Calculations on a Si atom (bonded to 1 H at 1.69 Å and 4 Si at 2.34 to 2.49 Å; bonded to the added H; 7.8 Å into the Si from the other interface) at interstitial H (charge -1; 8.9 Å into the Si from the interface) in a stack of Si(001)–SiO2 interface model 3 with HSE06 (remark: one small model of the interface) yield a net charge on Si from ground-state IAO population analysis of 0.08 e.